Simulation summary

We ran r2SCAN+U on ilmenite-type CuVO3 in R-3 (temperature: 300) and found that its lattice thermal conductivity along c at 300 K by the Boltzmann equation in r2SCAN+U is 2.36 W/(m K).

When BaCu2O4 in P4/mnc, no. 128 (temperature: 300) is calculated with r2SCAN+U, the lattice thermal conductivity along c at 300 K by the Boltzmann equation in r2SCAN+U is 27.41 W/(m K).

We ran r2SCAN+U on NaCuO2 in Pnnm, no. 58 (temperature: 300) and found that its lattice thermal conductivity along c at 300 K by the Boltzmann equation in r2SCAN+U is 35.90 W/(m K).

When delafossite CuCoO2 in R-3m, no. 166 (temperature: 300) is calculated with r2SCAN+U, the lattice thermal conductivity along c at 300 K by the Boltzmann equation in r2SCAN+U is 114.50 W/(m K).

We ran r2SCAN+U on TmCuO2 in R-3m, no. 166 (temperature: 300) and found that its lattice thermal conductivity along c at 300 K by the Boltzmann equation in r2SCAN+U is 26.42 W/(m K).

We ran r2SCAN+U on NaLiAg6Ni2Pd2O12 in R3, no. 146 (temperature: 300) and found that its lattice thermal conductivity along c at 300 K by the Boltzmann equation in r2SCAN+U is 14.33 W/(m K).

When Tl5V3O12 in C2/c (temperature: 300) is calculated with r2SCAN+U, the lattice thermal conductivity along c at 300 K by the Boltzmann equation in r2SCAN+U is 0.74 W/(m K).

When Pt2TiO6 in P42/mnm (temperature: 300) is calculated with r2SCAN+U, the lattice thermal conductivity along c at 300 K by the Boltzmann equation in r2SCAN+U is 36.30 W/(m K) and the ratio of the lattice thermal conductivity to the linear expansion at 300 K in r2SCAN+U is 9.15 MW/m.